DFT results

## surface reaction CH$_3$CH$_2$I_ads → CH$_3$CHI_ads + H_ads on Rh(111) with 3.0 × 10¹⁴ cm⁻² of preadsorbed PF$_3$, simulation cell of 1.01 nm² in the surface plane
harmonic transition-state theory on RPBE//rev-vdW-DF2 results
remark: the barrier may be too high, as the path starts above the reactants' lowest state; any barrier to entering the layer is left out; only an estimate, as no saddle converged; may be too fast, as any rise to the separated fragments isn't counted; a reactant or product has no intact minimum; further bonds break past the saddle
log10(reaction probability per collision from the gas) at 300 °C, site blocking by the layer ignored: -13.4

## bimolecular gas-phase exchange SiH$_2$I$_2$ + BCl$_3$ → SiHClI$_2$ + BHCl$_2$
ωB97M-V//ωB97X-D3(BJ) results
remark: not checked against measurements
activation enthalpy ΔH‡ at 298 K for the singlet pathway from isolated reactants: 92.6 kJ mol⁻¹

## product complex of the gas-phase silylation Rh(EtCp)(cod) + SiH4 → Rh(SiH3)(cod) + EtCpH, singlet; EtCpH: 1-ethylcyclopentadiene, cod: 1,5-cyclooctadiene
PW6B95-D3(BJ)//ωB97X-D3(BJ) results
remark: not checked against measurements
ΔH_298 with respect to the isolated reactants: 34.8 kJ mol⁻¹

## corundum (Al$_2$O$_3$), Na in an interstitial position, in the q = +1 charge state
HSE06 (partly with r2SCAN force constants) + T-matrix results
remark: not checked against measurements; the defect's scattering is probably a little low; a charged defect's resonance can depend on the cell's size
f$_{res}$,min from the phonon scattering phase shifts, sharp or broad resonance: 7.6 THz

## (111) surface of CdF$_2$, reaction Cd* + F* + Si(CH3)3(OCH3)(g) → Cd(OCH3)* + SiF(CH3)3(g) at a top Cd atom (originally bonded to 7 F), lateral cell area of 1.50 nm²
HSE06-D3(BJ)//r2SCAN+rVV10 results
remark: not checked against measurements; a state may be metastable
energy of reaction for ligand uptake: -0.26 eV

## otherwise clean GaN(10$\bar{1}$0) surface with a lone Si atom in the nearest same-kind top site that isn't bonded to the site, reaction NH3(g) + CH3* → NH2* + CH4(g) (exchange with a surface group; the molecule's H atom bonds to the surface group's C atom, and the rest of the molecule stays on the surface) at a surface Ga atom, adjacent N-H group, surface supercell of 1.32 nm²
r2SCAN+rVV10 results
remark: not checked against measurements; a barrierless path may exist; its electronic state is in doubt
energy barrier measured from the adsorbed state: 1.07 eV
apparent activation energy (TS relative to the separated reactants): -0.90 eV
reverse barrier from the adsorbed products: 0.46 eV

## single interstitial Ti atom in a-HfO$_2$, charge: +4, configurational average over supercells
r2SCAN meta-GGA results
remark: a learned potential made the glass; a saddle is unconfirmed
Bader charge of Ti at the migration saddle point: 2.25 e
total magnetic moment at the transition state of migration: 0.0 μB
nearest-neighbor distance of Ti at the transition state of migration: 1.79 Å
strain energy of the glass at the transition state of migration: 9.77 eV

## OsAl (Pm$\bar{3}$m, No. 221), free-standing (100) nanofilm (thickness 1.05 nm), 7 atomic layers, Al-terminated on both sides, T = 300 K, transport along [010]
RPBE on rescaled r2SCAN geometries results
remark: not checked against measurements
width-normalized ballistic conductance at ΔE$_F$ = -0.2 eV: 13.3 G₀/nm
width-normalized ballistic conductance at ΔE$_F$ = -0.1 eV: 13.3 G₀/nm
width-normalized ballistic conductance at ΔE$_F$ = +0.1 eV: 10.2 G₀/nm
width-normalized ballistic conductance at ΔE$_F$ = +0.2 eV: 7.84 G₀/nm

## a-InGaZnO (In:Ga:Zn = 5:1:6), O atom (bonded to 2 In and 1 Zn; 3.87 Å from the defect) at an O vacancy with one H 3.2 Å away (charge -1; as H on metal; the missing O was bonded to 1 In, 1 Ga and 1 Zn; the metals nearest to the vacant site are In at 1.7 Å, In at 2.0 Å, In at 2.3 Å, Zn at 2.3 Å and Zn at 3.7 Å)
LAK on r2SCAN geometries results
remark: such values missed their lab check; a learned potential made the glass; the structure isn't a minimum in HSE06; metals trap two of the electrons, and in HSE06 such forms are almost never as stable as charge +1
C_Q(¹⁷O): 5.01 MHz

## HfZrO$_4$ (Pc, No. 7), Al–Ta defect pair (Al$_\text{Zr}$–Ta$_\text{Hf}$), polar orthorhombic phase, Hf and Zr in alternate (001) planes, charge -1, spin 1/2, about C1 symmetry, nucleus: O with 1 Ta at 2.01 Å, 1 Zr at 2.14 Å and 1 Hf at 2.16 Å, 2.01 Å from the atom with the most spin
r2SCAN on HSE06 geometries results
quadrupolar coupling constant χ of oxygen-17: 1.83 MHz
∫(ρ↑ − ρ↓) dV over the atom's Voronoi cell: 0.026 electrons

## diamond (C), Al–B defect pair (Al$_\text{C}$–B$_\text{C}$), charge +1, nearly C3v symmetry, atom: the defect's B, with 3 C and 1 Al as neighbours
r2SCAN meta-GGA results
Einstein frequency along the stiffest axis (all other atoms fixed): 1022 cm-1
second-highest vibrational wavenumber from the single-atom partial Hessian (all other atoms frozen): 1011 cm-1
single-atom vibrational frequency in the softest direction with all other atoms frozen: 881 cm-1

## a-SiO$_2$ with 4.1 F atoms/nm², etch step (*O)2SiF2 + COF2(g) → (*O)SiF3 + *OCOF (COF2 breaking the Si-O back bond; once the site has reacted with 1 HF), at the Si atom initially bonded to two F (1.56, 1.57 Å) and two O (1.60, 1.60 Å), 1.60 Å bond cleaved, 1.45 nm² surface cell
r2SCAN+rVV10 results
remark: not checked against measurements; one patch of a glass that a learned potential made; one site of one small amorphous model; the surface is metastable, as it has a lower form
adsorption energy of the pre-reaction complex (negative if exothermic): -0.48 eV
energy change on forming the product from the separated reactants: -0.69 eV
ΔE$_{rxn}$ (separated reactants → product, best site found): -0.79 eV